Rb2CaZnAs2 (rubidium calcium zinc arsenide) [Ibam] by r2SCAN+rVV10 => mean electron effective mass 0.20 m_e
BiAlSe (bismuth aluminum selenide) [P2_1/m] by r2SCAN+rVV10 => mean electron effective mass 0.50 m_e
KH3Se2O8 [P21/c] by r2SCAN => mean electron effective mass 0.75 m_e
HgFr2Cl2F2 [I4/mmm] by r2SCAN+rVV10 => mean electron effective mass 0.52 m_e